Task: estimate the r²SCAN + spin-orbit coupling result for TaNiP2 (space group Pnma, orthorhombic) (remark: The undoped crystal's own electrons and holes change the coefficient by 10 μV/K or more up to 10²¹ per cm³ at 300 K, up to 10²¹ at 600 K and up to 10²¹ at 900 K, and the second set's often at heavier doping and lower temperature too. Those values hang on the overlap, and on giving electrons and holes the same relaxation time. r2SCAN can close a real gap).
Answer: undoped electrical conductivity over relaxation time along the a axis at room temperature 200 ×10¹⁸ per Ω m s, undoped electrical conductivity over relaxation time along the a axis at 600 K 200 ×10¹⁸ per Ω m s, undoped electrical conductivity over relaxation time along the a axis at 900 K 190 ×10¹⁸ per Ω m s, intrinsic σ/τ along b at room temperature 170 ×10¹⁸ per Ω m s, intrinsic σ/τ along b at 600 K 170 ×10¹⁸ per Ω m s and intrinsic σ/τ along b at 900 K 170 ×10¹⁸ per Ω m s